Calculated properties

compound & system & theory & remark & In 3d core-level shift (CLS) from the mean In binding energy in the pristine film [eV] \\
\hline
underdense amorphous InGaZnO$_{4}$ of density 5.24 g/cm³ & In atom (with a share of the trapped electrons; neighbours O at 2.06, 2.11 and 2.13 Å; nearest metal In at 2.86 Å; 5.0 Å from the defect) at interstitial H (charge -1; as a hydroxyl; nearest metals Zn at 2.4 Å, In at 2.6 Å, In at 3.0 Å, Ga at 3.2 Å and Ga at 3.2 Å) & HSE06 ΔSCF on r²SCAN geometries & not checked against measurements; a learned potential made the glass; metals trap two of the electrons, and in HSE06 such forms are almost never as stable as charge +1; includes a lasting rearrangement of the glass; without the cell's charged background, about 0.2 eV higher per unit of positive charge & -0.07 \\